Computed values

Crystal & System & Functional & Remark & Quadrupole coupling C_Q of ⁶⁷Zn [MHz] & Field-gradient asymmetry η \\
\hline
a-InGaZnO4 at a low density of 5.53 g/cm³ & Zn atom (bonded to 5 O; 3.78 Å from the defect) at an O vacancy holding two H (charge 0; as two H on metals; the missing O was bonded to 4 In; nearest metals In at 2.1 Å, In at 2.3 Å, In at 2.3 Å, In at 2.5 Å and Zn at 3.5 Å) & r2SCAN meta-GGA & such values missed their lab check; a learned potential made the glass; the structure isn't a minimum in HSE06; the sign means little, as η is near 1 & -6.4 & 0.97 \\